Calculations on Ca₄YScSe₆ (space group C2/m, No. 12) with HSE06 yield a calculated energy band gap of 0.00 eV.

Calculations on Zr6PtSb2 (space group P-62m) with LDA yield a calculated energy band gap of 0.00 eV.

Calculations on W2TaMo3 (space group Cmm2) (on the lattice of Ti2TaMo3) with LDA yield a calculated energy band gap of 0.00 eV.

Calculations on SnSi3Ge4 (space group P3m1) (at 1.5 GPa) with MS-PBEl yield a calculated energy band gap of 0.00 eV.

With evGW0@PBEsol, we obtain for SrPb₂SnTe₄ (space group P4/mmm, No. 123) a calculated energy band gap of 0.71 eV.

With HSE06, we obtain for MgCdZnO₃ (space group P3m1, No. 156) a calculated energy band gap of 2.00 eV.

In the lab, InSn (phase not stated) at ambient pressure shows a band gap of 0 eV (a metal, no gap). Calculations on InSn (space group P4/mmm) (at 3 GPa) with HSE06 yield a calculated energy band gap of 0.00 eV.

Calculations on Zr2Cu4Si3Ge (space group Amm2) with r2SCAN+SOC yield a calculated energy band gap of 0.00 eV.

Calculations on Mg₂CdHg₄Se₇ (space group R3m, No. 160) with HSE06 yield a calculated energy band gap of 0.58 eV.

Calculations on Ba₂YAuO₆ (space group Fm-3m, No. 225) with DD-r2SCANH yield a calculated energy band gap of 3.77 eV.

With LDA, we obtain for NaSr₂LaSe₄ (space group P2/m, No. 10) a calculated energy band gap of 1.28 eV.

With optB88-vdW, we obtain for Ga₂Al₃P₃As₂ (space group R3m, No. 160) (-0.5% biaxial strain parallel to (0001)) a calculated energy band gap of 1.30 eV.

Calculations on Na2LaBiS4 (space group P2/m) with DD-r2SCANH yield a calculated energy band gap of 3.04 eV.

With TASK, we obtain for Rb₂CsKAg₄S₄ (space group C2/m, No. 12) (+2% biaxial strain parallel to (100)) a calculated energy band gap of 1.67 eV.

Experiment gives unstrained WSe2 (P63/mmc) a band gap of 1.2 eV (indirect). With r2SCANh, we obtain for 2H-tungsten diselenide (+1.5% biaxial strain parallel to (0001)) a calculated energy band gap of 1.47 eV.

Calculations on ordered In₀.₅Ga₀.₅S (space group R3m, No. 160) with HSE06+D3(BJ) yield a calculated energy band gap of 1.98 eV.

Calculations on CdPbSeTe (space group P3m1, No. 156) with HSE06 yield a calculated energy band gap of 1.42 eV.

With HSE12, we obtain for NaH₂N (space group Cm, No. 8) a calculated energy band gap of 3.76 eV.

With HSE06, we obtain for ordered BaSe₀.₇₅Te₀.₂₅ (space group Pmmm, No. 47) a calculated energy band gap of 2.58 eV.

Calculations on In5PAs4 (space group I-4) with PBEsol yield a calculated energy band gap of 0.00 eV.

Calculations on AlSF (space group P4/nmm, No. 129) with r²SCAN yield a calculated energy band gap of 0.00 eV.

Calculations on FeTaCSe₂ (space group P3m1, No. 156) with HSE06+D3(BJ) yield a calculated energy band gap of 0.00 eV.

With HSE06, we obtain for Ni₂PdSn (space group P6₃/mmc, No. 194) a calculated energy band gap of 0.00 eV.

With HISS, we obtain for ordered Ba₀.₅Sr₀.₅Si₂ (space group Immm, No. 71) a calculated energy band gap of 0.00 eV.

Calculations on Hf3Cu2 (space group I4/mmm) (at 4 GPa) with PBEsol yield a calculated energy band gap of 0.00 eV.

Calculations on MgCdHg₂Se₄ (space group I-42m, No. 121) ([100] axis strained uniaxially by +1.6%) with HSE06 yield a calculated energy band gap of 1.05 eV.

Calculations on Fr₂SnCl₄ (space group I4/mmm, No. 139) with MS0 yield a calculated energy band gap of 1.72 eV.

Calculations on Hf₂TiC₃ (space group I4/mmm, No. 139) with BEEF-vdW yield a calculated energy band gap of 0.00 eV.

Calculations on HfTiSi4C6 (space group Cm) with HSE06 yield a calculated energy band gap of 1.51 eV.

With HSE06+D3(BJ), we obtain for Zr4Se3S5 (space group Cm) (on the lattice of Nb4Se3S5) a calculated energy band gap of 0.00 eV.

Calculations on Al₆PAs₅ (space group P3m1, No. 156) (with the lattice vectors of Ga₆PAs₅) with PBEsol yield a calculated energy band gap of 1.54 eV.

Calculations on Rh₃Al (space group Pm-3m, No. 221) with LDA yield a calculated energy band gap of 0.00 eV.